interstitial N2 in amorphous In-Zn-O (In:Zn = 1:1) by HISS (remark: a learned potential made the glass; not checked against measurements; a lower hop is often missed; one hop doesn't show how mobile it is) → SD of the minimum one-step N2 hopping barrier across sites bordering voids (charge state 0) 0.86 eV